First-principles data

We ran RPBE on an ordered substitutional alloy with Mn occupying 1/8 of the Ti sites in TiN in Fm-3m (neutral Ti7MnN8 cell of symmetry Fm-3m, in tension along [100], other stresses relaxed) (remark: not checked against measurements; earlier instabilities weren't tested; the pure host has one before its peak) and found that its theoretical tensile strength, taken at the first true-stress peak is 23.7 GPa, its ε<sub>eng</sub> at peak tensile stress is 15 % and its ideal tensile strength change (σ<sub>alloy</sub> − σ<sub>host</sub>)/σ<sub>host</sub> is -16.5 %. We ran r²SCAN on Ni3Si in Pm-3m (L12 structure, in tension along [110], other stresses relaxed) (remark: this method missed its lab check; in r2SCAN an instability sets in before the peak) and found that its theoretical tensile strength, taken at the first true-stress peak is 15.5 GPa and its ideal strength normalized by Young's modulus is 0.048. We ran r²SCAN on an fcc Cu bicrystal with substitutional Al at its Σ5 (210)[001] symmetric tilt boundary (aluminum at an areal density of one atom per 0.14 nm² of interface, tensile loading normal to the interface at 0 K, no transverse strain allowed, 30-site bicrystal with a minimum width of 3.6 Å and interfaces 12 Å apart) (remark: not checked against measurements; usually a few % past an instability) and found that its ideal tensile strength σ<sub>max</sub> (peak normal stress) is 19.5 GPa. We ran PBEsol on hexagonal Pd<sub>2</sub>Si in P-62m (Fe<sub>2</sub>P structure, under uniaxial tensile stress along [10-10]) (remark: the same calculation in r2SCAN missed its lab check; in r2SCAN an instability sets in before the peak) and found that its theoretical tensile strength, taken at the first true-stress peak is 18.7 GPa. When an ordered substitutional alloy with N occupying 1/8 of the As sites in GaAs in F-43m (F-43m Ga<sub>8</sub>As<sub>7</sub>N cell, zero net charge, [111] tensile loading, transverse and shear stresses relaxed) is calculated with PBEsol (remark: not checked against measurements; the structure may change to another form before the highest stress; earlier instabilities weren't tested; the guest probably rearranges at a first, lower peak), the ideal tensile strength (a later, higher peak of the true stress) is 10.4 GPa. When an ordered alloy with Te on 1 of 16 Ru sites in Ru in P63/mmc (neutral Ru15Te cell of symmetry P-6m2, in tension along [0001], other stresses relaxed) is calculated with PBEsol (remark: not checked against measurements; earlier instabilities weren't tested; the pure host has one before its peak), the theoretical tensile strength, taken at the first true-stress peak is 35.8 GPa, the ε<sub>eng</sub> at peak tensile stress is 12.5 % and the ideal tensile strength change (σ<sub>alloy</sub> − σ<sub>host</sub>)/σ<sub>host</sub> is -24.9 %. We ran r²SCAN on Bi substituting for Au at the Σ7 (321)[-111] symmetric tilt grain boundary in fcc Au (bismuth at an areal density of one atom per 0.32 nm² of interface, tensile loading normal to the interface at 0 K, no transverse strain allowed, 44-site bicrystal with a minimum width of 5.1 Å and interfaces 12 Å apart) (remark: not checked against measurements; a rearranged structure's, as its atoms slid first; usually a few % past an instability) and found that its ideal tensile strength σ<sub>max</sub> (peak normal stress) is 6.9 GPa. When BN in P63mc (wurtzite structure, in tension along [0001], other stresses relaxed) is calculated with HSE06 on r2SCAN geometries (remark: the same calculation in r2SCAN missed its lab check), the ideal strength in tension, estimated at the strain where the r2SCAN stress peaks is 62.5 GPa. When an ordered substitutional alloy with S occupying 1/8 of the P sites in InP in F-43m (F-43m In<sub>8</sub>P<sub>7</sub>S cell, zero net charge, [111] tensile loading, transverse and shear stresses relaxed) is calculated with RPBE (remark: not checked against measurements; earlier instabilities weren't tested), the theoretical tensile strength, taken at the first true-stress peak is 6.81 GPa, the ε<sub>eng</sub> at peak tensile stress is 11.2 % and the ideal tensile strength change (σ<sub>alloy</sub> − σ<sub>host</sub>)/σ<sub>host</sub> is -26.7 %. We ran r²SCAN on trigonal Si<sub>3</sub>N<sub>4</sub> in P31c (α-Si<sub>3</sub>N<sub>4</sub>-type, uniaxial tension along [2-1-10], other stresses relaxed) (remark: this method missed its lab check) and found that its theoretical tensile strength, taken at the first true-stress peak is 53.0 GPa and its ideal strength normalized by Young's modulus is 0.144. When an ordered substitutional alloy with Be occupying 1/16 of the W sites in W in Im-3m (W<sub>15</sub>Be (Pm-3m), neutral cell, [100] uniaxial tension with lateral and shear stresses relaxed) is calculated with r²SCAN (remark: not checked against measurements; earlier instabilities weren't tested), the theoretical tensile strength, taken at the first true-stress peak is 26.7 GPa, the ε<sub>eng</sub> at peak tensile stress is 12.5 % and the ideal tensile strength change (σ<sub>alloy</sub> − σ<sub>host</sub>)/σ<sub>host</sub> is -17.3 %. When cubic CoAl in Pm-3m (under uniaxial tension along [211], all other stress components relaxed) is calculated with RPBE (remark: the same calculation in r2SCAN missed its lab check), the theoretical tensile strength, taken at the first true-stress peak is 20.8 GPa.